Computed values

| Crystal | Symmetry | System | Functional | Result |
|---|---|---|---|---|
| SnC | P63mc | -0.8% uniaxial strain along [1-100] | HSE06@PBE | theoretical electronic band gap 1.7 eV |
| Al4P3As | Pm | +1.5% biaxial strain in the (100) plane, other dimensions held | HSE06@PBE | theoretical minimum direct band gap 2.168 eV |
| ordered Mn3In0.5Ga0.5C | P4/mmm | +3% (001) biaxial strain | DFT (PBE) | volume 12 Å^3/atom |
| WGePbO6 | P2 | at 0.5 GPa | HSE06@PBE | theoretical minimum direct band gap 5.035 eV |
| Cs2LiInCl6 | Fm-3m | - | DFT (PBE) | lowest zone-center optical phonon frequency (negative if imaginary) 47.07 cm⁻¹; mean high-frequency relative permittivity 3.045 |
| Hf4Zr4C3N5 | Cm | - | PET-MAD-S 1.6 (machine-learned potential) | volume 12 Å^3/atom |
| ZrSi2N4 | R3m | biaxially strained by +3.6% in the (0001) plane, cell otherwise fixed | DFT (PBEsol) | ε_s 39 |
| PbCdS2 | P4/mmm | - | MACE-MPA-0 (machine-learned potential) | formation enthalpy -0.5 eV/atom |